compound & symmetry & system & lab value & method & remark & formation energy [eV per atom] \\
\hline
InMg & #12 & - & - & PET-OMat-S (machine-learned potential) & - & -0.09 \\
LaO2 & #225 & - & - & PBEsol+D3(BJ) & doubtful: it includes the strain energy of another functional's geometry & -2.69 \\
ReCoO4 & #65 & - & - & DFT-PBEsol & - & -1.41 \\
SnIn3Au2Ag10 & #47 & - & - & DFT-r2SCAN & - & -0.04 \\
InSbTe2 & #12 & - & - & DFT-r2SCAN & - & -0.20 \\
Ga2MgSe2S2 & #5 & - & - & DFT-r2SCAN & - & -0.99 \\
Sn2Fe5Si & #65 & - & - & PET-OMat-S (machine-learned potential) & not the ground state & 0.08 \\
Ga5B2P4Sb3 & #160 & - & - & DFT-PBEsol & - & -0.08 \\
SnCd6S3Se4 & #8 & - & - & MACE-MPA-0 (machine-learned potential) & - & -0.48 \\
TiSnPt2S8 & C2/m & - & - & SCAN & doubtful: it includes the strain energy of another functional's geometry & -0.71 \\
rocksalt gallium phosphide & #225 & - & GaP (sphalerite, F-43m): formation enthalpy -0.529 eV/atom (298 K, dissociation pressure) & PET-OMAD-S (machine-learned potential) & - & -0.06 \\
V3N & #182 & - & - & DFT-PBEsol & - & -0.80 \\
Mg3Y2Lu2Co2 & C2/m & C2/m order with 75% unlike pairs & - & r²SCAN+rVV10 & doubtful: it includes the strain energy of another functional's geometry & -0.08 \\
W3Se2Te4 & #187 & - & - & r²SCAN+rVV10 & - & -0.22 \\
RuNiSrGe2 & #119 & - & - & SCAN & doubtful: it includes the strain energy of another functional's geometry & -0.57 \\
MgTaO3 & Cmcm & - & - & DFT-PBEsol & - & -2.59 \\